formula & system & theory & remark & result \\
\hline
bare hexagonal La2O3(0001) & etch step *OH + *OH → *O + H2O(g) (H2O forming from OH and a neighbouring OH; once the site has reacted with 2 HCl), 1.20 nm² cell & r²SCAN+rVV10 & other bonds change too; charges from the smooth valence density & transition-state Bader charge q of the reacting hydrogen atom 0.63 e \\
β-Si3N4(0001) with 6.0 NH2 and 6.0 NH per nm² & reaction N-H* + B(NMe2)3 → N-B(NMe2)2* + HNMe2 (first ligand exchange), 1.50 nm² cell & r²SCAN+rVV10 & charges from the smooth valence density & transition-state Bader charge of the reacting hydrogen atom 0.48 e; transition-state Bader charge of the reacting boron atom 2.24 e \\
hydroxylated monoclinic HfO2(001) surface with a bridging OH density of 7.6 nm⁻² & reaction O-H* + Ta(NtBu)(NEt2)3 → O-Ta(NtBu)(NEt2)2* + HNEt2 (first ligand exchange), 1.06 nm² supercell & r²SCAN+rVV10 & crowded by its periodic images & transition-state Bader charge of the reacting H atom 0.59 e; transition-state Bader charge of the reacting Ta atom 2.54 e; transition-state Bader charge of the reacting N atom -1.22 e \\